{"formula": "ordered AlTe₀.₅Se₀.₅", "sg": "P3m1, No. 156", "case": "Ge dopant on an Al site (site 2 of 4), site fraction 1/16", "xc": "LDA", "remark": "doubtful: the moment doesn't fit the electron count, so bands are partly filled on this k-mesh", "theoretical highest occupied to lowest unoccupied eigenvalue gap [eV]": 0.000}
{"formula": "Hg₄Zn₂Se₃Te₃", "sg": "Pm, No. 6", "case": "S dopant on a Se site (site 1 of 3), site fraction 1/6", "xc": "B3PW91", "theoretical highest occupied to lowest unoccupied eigenvalue gap [eV]": 0.197}
{"formula": "Sn₃Ge₈Si", "sg": "P3m1, No. 156", "case": "Al dopant on a Si site, site fraction 1/4", "xc": "r2SCAN+D3(BJ)-ATM", "theoretical highest occupied to lowest unoccupied eigenvalue gap [eV]": 0.000}
{"formula": "Rb₂Ba₃Cu₂Sb₂S₁₀", "sg": "P-1, No. 2", "case": "As dopant on a S site (next to 1 Sb), site fraction 1/20", "xc": "vdW-DF2", "theoretical highest occupied to lowest unoccupied eigenvalue gap [eV]": 0.000}
{"formula": "SrZnSbF", "sg": "P4/nmm", "case": "neutral Sb vacancy, 32-atom cell", "xc": "HSE06", "theoretical highest occupied to lowest unoccupied eigenvalue gap [eV]": 0.000}
{"formula": "InSb-I", "case": "Bi dopant on a Sb site, site fraction 1/16", "xc": "r2SCAN", "theoretical highest occupied to lowest unoccupied eigenvalue gap [eV]": 0.000}
{"formula": "Y4HfZrO10", "sg": "P-1", "case": "N substituting for O (site 4 of 5), 1 in 20", "xc": "HISS", "theoretical highest occupied to lowest unoccupied eigenvalue gap [eV]": 3.697, "total spin moment ms of the cell [μB]": 1, "maximum spin magnetic moment on a single atom [μB]": 0.731}
{"formula": "Pb6CdSnS8", "sg": "P2/m", "case": "neutral S vacancy (next to 5 Pb and 1 Sn), 32-atom cell", "xc": "PBEsol", "theoretical highest occupied to lowest unoccupied eigenvalue gap [eV]": 0.028}